First-principles data

HSE06 gives Ag on Si's site in 3C-SiC in F-43m (3C polytype, charge 0, spin 3/2, about Td symmetry, nucleus: Ag with 4 C at 2.14 Å, part of the defect and with the most spin) a net spin on the atom (in its Voronoi cell) of 0.451 electrons, a net s spin on the atom (in its PAW sphere) of -0.013 electrons, a net p spin on the atom (in its PAW sphere) of 0.081 electrons, a net d spin on the atom (in its PAW sphere) of 0.241 electrons and a net f spin on the atom (in its PAW sphere) of 0.003 electrons.
r2SCAN on HSE06 geometries predicts that La on Zr's site next to interstitial H in HfZrO4 in Pc (polar orthorhombic phase, Hf and Zr in alternate (001) planes, charge -1, spin 1/2, about C1 symmetry, nucleus: Hf with 7 O at 2.04 to 2.25 Å, 3.46 Å from the atom with the most spin) (remark: this charge is never the stable one) has a net spin on the atom (in its Voronoi cell) of 0.011 electrons.
PBEsol on HSE06 geometries gives substitutional Au complexed with substitutional Te (Au_Si–Te_Si) in diamond cubic Si (charge +1, spin 1, about C3v symmetry, nucleus: Si with 4 Si at 2.34 to 2.36 Å, 5.79 Å from the atom with the most spin, mean of 3 alike) (remark: the ground state is unsure) a net spin on the atom (in its Voronoi cell) of 0.022 electrons.
HSE06 gives Lu replacing Hf complexed with a vacancy on the O sublattice (Lu_Hf–V_O) in monoclinic HfO2 (charge 0, spin 1/2, on the O site with 3 Hf at a mean 2.08 Å, about C1 symmetry, nucleus: Lu with 6 O at 2.13 to 2.27 Å, part of the defect, 4.05 Å from the atom with the most spin) a net spin on the atom (in its Voronoi cell) of 0.155 electrons, a net s spin on the atom (in its PAW sphere) of 0.009 electrons, a net p spin on the atom (in its PAW sphere) of 0.009 electrons, a net d spin on the atom (in its PAW sphere) of 0.038 electrons and a net f spin on the atom (in its PAW sphere) of 0.004 electrons.
HSE06 gives Ir replacing Sn (Ir_Sn) in rutile SnO2 in P4_2/mnm, tetragonal (charge +1, spin 1, about D2h symmetry, nucleus: Sn with 6 O at 2.06 to 2.12 Å, 3.73 Å from the atom with the most spin, mean of 4 alike) a net spin on the atom (in its Voronoi cell) of -0.001 electrons, a net s spin on the atom (in its PAW sphere) of -0.001 electrons and a net p spin on the atom (in its PAW sphere) of -0.001 electrons.
PBEsol on HSE06 geometries predicts that S on P's site next to S on P's site in zinc-blende GaP in F-43m (charge +1, spin 1/2, about C2v symmetry, nucleus: P with 4 Ga at 2.35 to 2.39 Å, 2.39 Å from the atom with the most spin, mean of 2 alike) (remark: this charge is never the stable one) has a net spin on the atom (in its Voronoi cell) of 0.056 electrons.
DD-PBE0 on HSE06 geometries gives F replacing O complexed with Zr replacing La (F_O–Zr_La) in hexagonal La2O3 in P-3m1, trigonal (charge +1, spin 1/2, on the O site with 6 La at a mean 2.73 Å, about C1 symmetry, nucleus: La with 6 O at 2.32 to 2.66 Å and 1 F at 2.76 Å, 4.08 Å from the atom with the most spin) a net spin on the atom (in its Voronoi cell) of 0.006 electrons.
DD-PBE0 on HSE06 geometries gives Sn replacing Ga complexed with a vacancy on the As sublattice (Sn_Ga–V_As) in zinc-blende GaAs (charge +1, spin 1/2, about Cs symmetry, nucleus: Ga with 4 As at 2.45 to 2.46 Å, 4.13 Å from the atom with the most spin, mean of 2 alike) (remark: this charge is never the stable one) a net spin on the atom (in its Voronoi cell) of 0.025 electrons.
PBEsol on HSE06 geometries predicts that Mn on Ge's site in diamond-cubic Ge in Fd-3m (at the measured lattice, charge -2, spin 5/2, about Td symmetry, nucleus: Ge with 3 Ge at 2.43 to 2.44 Å and 1 Mn at 2.46 Å, 2.46 Å from the atom with the most spin, mean of 4 alike) has a net spin on the atom (in its Voronoi cell) of 0.031 electrons.
r2SCAN on HSE06 geometries predicts that Na on C's site in C in Fd-3m (charge -2, spin 1/2, about C3v symmetry, nucleus: C with 4 C at 1.52 to 1.55 Å, 2.23 Å from the atom with the most spin, mean of 3 alike) has a net spin on the atom (in its Voronoi cell) of 0.038 electrons.
PBEsol on HSE06 geometries gives N replacing O complexed with Ta replacing Zr (N_O–Ta_Zr) in monoclinic ZrO2 (charge +1, spin 1/2, on the O site with 3 Zr at a mean 2.09 Å, about C1 symmetry, nucleus: Zr with 6 O at 2.03 to 2.26 Å and 1 N at 2.25 Å, 2.25 Å from the atom with the most spin) (remark: this charge is never the stable one) a net spin on the atom (in its Voronoi cell) of -0.007 electrons.
r2SCAN on HSE06 geometries gives Ga on Al's site next to S on N's site in wurtzite AlN in P63mc (charge 0, spin 1/2, about Cs symmetry, nucleus: Al with 4 N at 1.89 to 1.92 Å, 2.64 Å from the atom with the most spin, mean of 2 alike) a net spin on the atom (in its Voronoi cell) of 0.073 electrons.